Computed values

formula  space group  method  result
AuSrSb  P-6m2  r²SCAN+rVV10  interband ε2 (0.5 eV) 12; interband ε2 (0.75 eV) 12; interband ε2 (1 eV) 7.8; interband ε2 (1.25 eV) 3.1; interband ε2 (1.5 eV) 4.2; interband ε2 (2 eV) 17
SnNi2Hf2  Cmmm  DFT-r2SCAN  interband ε2 (3 eV) 17; interband ε2 (5 eV) 11
Al3IrHf3Si2  P-62m  DFT-r2SCAN  interband ε2 (3 eV) 20; interband ε2 (5 eV) 11
SnPt2Mg8  C2/m  DFT-r2SCAN  interband ε2 (3 eV) 9.2; interband ε2 (5 eV) 3.8
ZnPdRhZr  I-4m2  DFT-r2SCAN  interband ε2 (0.5 eV) 17; interband ε2 (0.75 eV) 17; interband ε2 (1 eV) 30; interband ε2 (1.25 eV) 29; interband ε2 (1.5 eV) 24; interband ε2 (2 eV) 21
IrNi4Fe  Cmmm  DFT-r2SCAN  interband ε2 (3 eV) 16; interband ε2 (5 eV) 5.5
La2ScRh4Si3  P-4m2  DFT-r2SCAN  interband ε2 (3 eV) 16; interband ε2 (5 eV) 9.5
Ni4LaSi  Cmmm  DFT-r2SCAN  interband ε2 (0.5 eV) 91; interband ε2 (0.75 eV) 63; interband ε2 (1 eV) 49; interband ε2 (1.25 eV) 38; interband ε2 (1.5 eV) 28; interband ε2 (2 eV) 17
GaIn3Mg12  P4/mmm  DFT-r2SCAN  interband ε2 (0.5 eV) 57; interband ε2 (0.75 eV) 27; interband ε2 (1 eV) 44; interband ε2 (1.25 eV) 63; interband ε2 (1.5 eV) 33; interband ε2 (2 eV) 15
Pd6ZrSc  P4/mmm  DFT-r2SCAN  interband ε2 (3 eV) 17; interband ε2 (5 eV) 8.0
Ta4SiC2  Cmcm  DFT-r2SCAN  interband ε2 (0.5 eV) 80; interband ε2 (0.75 eV) 66; interband ε2 (1 eV) 48; interband ε2 (1.25 eV) 35; interband ε2 (1.5 eV) 25; interband ε2 (2 eV) 26
InAu8Pd2  C2/m  DFT-r2SCAN  interband ε2 (3 eV) 8.3; interband ε2 (5 eV) 5.3
Pt2Mg9Ba  I4_1/amd  DFT-r2SCAN  interband ε2 (3 eV) 8.0; interband ε2 (5 eV) 3.0
Al5RhHf  P4/mmm  DFT-r2SCAN  interband ε2 (0.5 eV) 13; interband ε2 (0.75 eV) 20; interband ε2 (1 eV) 19; interband ε2 (1.25 eV) 17; interband ε2 (1.5 eV) 16; interband ε2 (2 eV) 20
MgRuP  Pnma  DFT-r2SCAN  interband ε2 (0.5 eV) 21; interband ε2 (0.75 eV) 16; interband ε2 (1 eV) 15; interband ε2 (1.25 eV) 21; interband ε2 (1.5 eV) 20; interband ε2 (2 eV) 15
HfRh3B  Pm-3m  DFT-r2SCAN  interband ε2 (0.5 eV) 14; interband ε2 (0.75 eV) 15; interband ε2 (1 eV) 20; interband ε2 (1.25 eV) 38; interband ε2 (1.5 eV) 37; interband ε2 (2 eV) 14
Sn4Au3PtLa2  P-4m2  DFT-r2SCAN  interband ε2 (0.5 eV) 56; interband ε2 (0.75 eV) 31; interband ε2 (1 eV) 23; interband ε2 (1.25 eV) 20; interband ε2 (1.5 eV) 26; interband ε2 (2 eV) 18
WTa  P2_1/m  DFT-r2SCAN  interband ε2 (0.5 eV) 34; interband ε2 (0.75 eV) 25; interband ε2 (1 eV) 23; interband ε2 (1.25 eV) 21; interband ε2 (1.5 eV) 23; interband ε2 (2 eV) 21
MnNiTe  F-43m  DFT-r2SCAN  interband ε2 (3 eV) 15; interband ε2 (5 eV) 8.6
Nb12Au3Al  Pmmm  DFT-r2SCAN  interband ε2 (3 eV) 19; interband ε2 (5 eV) 9.2
InPd14Sb  P4/mmm  DFT-r2SCAN  interband ε2 (3 eV) 11; interband ε2 (5 eV) 5.5
Ag3La  Cmcm  DFT-r2SCAN  interband ε2 (3 eV) 7.1; interband ε2 (5 eV) 6.3
RhLaSi2  R-3m  DFT-r2SCAN  interband ε2 (3 eV) 12; interband ε2 (5 eV) 9.8
TlSc3B  Pm-3m  DFT-r2SCAN  interband ε2 (3 eV) 15; interband ε2 (5 eV) 6.7
La3Pd2CuIn3  P-62m  DFT-r2SCAN  interband ε2 (0.5 eV) 45; interband ε2 (0.75 eV) 32; interband ε2 (1 eV) 32; interband ε2 (1.25 eV) 38; interband ε2 (1.5 eV) 29; interband ε2 (2 eV) 20
AgMg2BaSi  I4mm  DFT-r2SCAN  interband ε2 (3 eV) 11; interband ε2 (5 eV) 4.7
GaAuNb4C2  P-6m2  DFT-r2SCAN  interband ε2 (0.5 eV) 32; interband ε2 (0.75 eV) 48; interband ε2 (1 eV) 48; interband ε2 (1.25 eV) 35; interband ε2 (1.5 eV) 31; interband ε2 (2 eV) 20
Bi8Ni8SI  P4  DFT-r2SCAN  interband ε2 (0.5 eV) 26; interband ε2 (0.75 eV) 17; interband ε2 (1 eV) 16; interband ε2 (1.25 eV) 12; interband ε2 (1.5 eV) 15; interband ε2 (2 eV) 17
Al2W3GeSi3  C2  DFT-r2SCAN  interband ε2 (0.5 eV) 31; interband ε2 (0.75 eV) 14; interband ε2 (1 eV) 7.9; interband ε2 (1.25 eV) 5.0; interband ε2 (1.5 eV) 6.0; interband ε2 (2 eV) 15
PtNi3Y4  Pm  DFT-r2SCAN  interband ε2 (0.5 eV) 43; interband ε2 (0.75 eV) 49; interband ε2 (1 eV) 35; interband ε2 (1.25 eV) 32; interband ε2 (1.5 eV) 27; interband ε2 (2 eV) 20
RhCoFe6  Cmmm  DFT-r2SCAN  interband ε2 (0.5 eV) 62; interband ε2 (0.75 eV) 36; interband ε2 (1 eV) 25; interband ε2 (1.25 eV) 27; interband ε2 (1.5 eV) 23; interband ε2 (2 eV) 21
Sn3PdRh4Sr2  P-4m2  DFT-r2SCAN  interband ε2 (3 eV) 10; interband ε2 (5 eV) 4.0